DFT results

Na₃LiU₃Se₈ (R3̄m) by r2SCAN+rVV10 -> CBM effective mass 6.40 m_e
HgPuI₃ (P1̄) by r2SCAN+rVV10 -> CBM effective mass 24.00 m_e
NiPdV₂O₈ (P3̄m1) by r2SCAN+U -> CBM effective mass 6.10 m_e
RbY₃F₁₀ (Fm3̄m) by r2SCAN -> CBM effective mass 1.40 m_e
Cs₂CaAg₂(SCN)₆·2H₂O (P2₁/c) by r2SCAN+rVV10 -> CBM effective mass 1.40 m_e
Zn₂ScO₂(PO₄) (C2/c) by r2SCAN -> CBM effective mass 0.47 m_e
NaCu₃O₂ (Ibam) by r2SCAN -> CBM effective mass 1.40 m_e
PbIn₂I₂Br₂ (C2/m) by r2SCAN+rVV10 -> CBM effective mass 0.53 m_e
Tl2HgBe2F8 (R-3m) by r2SCAN+rVV10 -> CBM effective mass 2.30 m_e
cubic spinel Zn2GeO4 (Fd-3m) by r2SCAN -> CBM effective mass 0.27 m_e
Mn2Ga4O9 (C2/c) by r2SCAN+U -> CBM effective mass 14.00 m_e
Ca2ZnAsP (P21/m) by r2SCAN -> CBM effective mass 0.34 m_e